{"formula": "Sr₂TlIn", "sg": "Fm3̄m", "xc": "r²SCAN", "maximum atomic magnetic moment μ_max [Bohr magnetons]": 0.30, "spontaneous magnetization [T]": 0.00, "magnitude of the spin polarization at the Fermi level [%]": 27}
{"formula": "BaMnP", "sg": "P4/nmm", "xc": "r²SCAN", "maximum atomic magnetic moment μ_max [Bohr magnetons]": 3.66, "spontaneous magnetization [T]": 0.00, "magnitude of the spin polarization at the Fermi level [%]": 0.0, "E(lowest non-FM order) − E(FM) [meV per magnetic atom]": -301}
{"formula": "Cs₃Co₂(ClO₄)Cl₆", "sg": "Amm2", "xc": "r2SCAN+U+rVV10", "maximum atomic magnetic moment μ_max [Bohr magnetons]": 2.66, "spontaneous magnetization [T]": 0.00, "E(lowest non-FM order) − E(FM) [meV per magnetic atom]": -4}
{"formula": "GdMgGa", "sg": "P6̄2m", "xc": "r²SCAN", "maximum atomic magnetic moment μ_max [Bohr magnetons]": 7.23, "magnitude of the spin polarization at the Fermi level [%]": 20}
{"formula": "LiOsMoO₆", "sg": "P4₂nm", "xc": "r2SCAN+U", "maximum atomic magnetic moment μ_max [Bohr magnetons]": 1.03, "spontaneous magnetization [T]": 0.00, "E(lowest non-FM order) − E(FM) [meV per magnetic atom]": -153}
{"formula": "manganese(II) chromate", "sg": "P4̄2₁m", "xc": "r2SCAN+U", "maximum atomic magnetic moment μ_max [Bohr magnetons]": 2.56, "spontaneous magnetization [T]": 0.00, "magnitude of the spin polarization at the Fermi level [%]": 0.0, "E(lowest non-FM order) − E(FM) [meV per magnetic atom]": -5.8, "experiment": "Mn0.5Cr0.5O2 (alloy, orthorhombically distorted rutile, CaCl2 type, Pnnm): saturation moment per atom = 0.107 μB"}
{"formula": "Cs2AgMnCl5", "sg": "Pmn21", "xc": "r²SCAN", "maximum atomic magnetic moment μ_max [Bohr magnetons]": 4.29, "spontaneous magnetization [T]": 0.00, "E(lowest non-FM order) − E(FM) [meV per magnetic atom]": -3}
{"formula": "lithium manganese(III,IV) oxide", "sg": "P3̄m1", "xc": "r2SCAN+U", "maximum atomic magnetic moment μ_max [Bohr magnetons]": 4.21, "spontaneous magnetization [T]": 1.20, "E(lowest non-FM order) − E(FM) [meV per magnetic atom]": 9.7}
{"formula": "LiMnSb", "sg": "F-43m", "xc": "r²SCAN", "maximum atomic magnetic moment μ_max [Bohr magnetons]": 4.31, "spontaneous magnetization [T]": 0.00, "E(lowest non-FM order) − E(FM) [meV per magnetic atom]": -125}
{"formula": "CaMnAs", "sg": "P4/nmm", "xc": "PBE", "maximum atomic magnetic moment μ_max [Bohr magnetons]": 2.92, "spontaneous magnetization [T]": 0.00, "magnitude of the spin polarization at the Fermi level [%]": 0.0, "E(lowest non-FM order) − E(FM) [meV per magnetic atom]": -69}
{"formula": "CsTi₂F₇", "sg": "P4/mmm", "xc": "r2SCAN+U", "maximum atomic magnetic moment μ_max [Bohr magnetons]": 0.69, "spontaneous magnetization [T]": 0.00, "E(lowest non-FM order) − E(FM) [meV per magnetic atom]": -23}
{"formula": "Na3AlCr2O6", "sg": "Cm", "xc": "PBE", "maximum atomic magnetic moment μ_max [Bohr magnetons]": 2.35, "spontaneous magnetization [T]": 0.00, "E(lowest non-FM order) − E(FM) [meV per magnetic atom]": -73}